DFT results

BaCa₂As₂ (Cmc2₁, #36) / GGA-PBEsol / hole conductivity effective mass (directional harmonic mean): 0.359 m_e / shear modulus (VRH average): 21.01 GPa / E_Hill: 53.45 GPa
Ge₂Se₃S (Cm, #8) / PBE+D3(BJ) (remark: doubtful) / hole conductivity effective mass (directional harmonic mean): 1.417 m_e